CoNi₃Si₄Ti₄ [Pm], +1% biaxial strain in the (001) plane / SCAN / electronic density of states near the Fermi level (within about 0.4 eV): 0.583 states/eV per atom
MgCdZnO3 [Cm] / MACE-MPA-0 (machine-learned potential) / atomic volume: 13.8 Å3/atom
MgZn5S6 [Cm], at 6 GPa / DFT (PBE) / atomic volume: 19.1 Å3/atom
Ga₂InN₃ [I-4m2] / DFT (r2SCAN) / computed VBM–CBM gap: 1.02 eV
Mo₃ReS₆Se₂ [Cm], -0.75% biaxial strain in the (100) plane / PBE+D3(BJ) / electronic density of states near the Fermi level (within about 0.4 eV): 0.226 states/eV per atom / energy relative to the unstrained structure: 1.467 meV atom⁻¹ / average of the two in-plane principal stresses (tension taken as positive): -1.697 GPa
ordered In₀.₂₅Ga₀.₇₅Se₀.₇₅S₀.₂₅ [P3m1] / PBE0@PBE / computed VBM–CBM gap: 2.06 eV
ordered Si₀.₅Ge₀.₅ [P6₃/mmc] / DFT (PBEsol) / E_f: 0.32 eV/atom
ordered Mg₀.₃₇₅Zn₀.₆₂₅O [Cm], -0.5% uniaxial strain along [100] / rigid-ion Morse (force field) / atomic volume: 11.8 Å3/atom
ordered CuBr₀.₇₅Cl₀.₂₅ [Pm-3m] / GFN1-xTB (tight binding) / bulk modulus: 71 GPa
alpha-OSn [P4/nmm], +1.6% biaxial strain in the (001) plane / revPBE+D3(BJ) / computed VBM–CBM gap: 0.18 eV; vs lab value: unstrained OSn (P4/nmm): band gap 0.7 eV (indirect, optical absorption)
ordered AlAs₀.₅Sb₀.₅ [P3m1], -1% biaxial strain in the (0001) plane / DFT (PBEsol) / energy relative to the unstrained structure: 2.255 meV atom⁻¹ / average of the two in-plane principal stresses (tension taken as positive): -1.373 GPa
CSi₅ [P-3m1] / PET-OMAD-S (machine-learned potential) / lowest zone-centre optic mode frequency (negative when imaginary): 69.04 cm-1
SSeSn, 2D sheet / DFT (PBE) / computed VBM–CBM gap: 0.98 eV
PtZrTiS6, sheet, +3% biaxial strain in its plane / hybrid DFT (HSE06) / computed VBM–CBM gap: 1.91 eV
B2 IK / HSEsol / computed lowest direct band-gap energy E_dir: 4.464 eV; vs lab value: IK (Fm-3m): band gap 6.3 eV (direct)
PtCu2Al [C2/m], -2% uniaxial strain along [100] / DFT (PBE) / longest Al bond length in the first coordination shell: 2.799 Å / average strain perpendicular to the loading direction: 0.756 %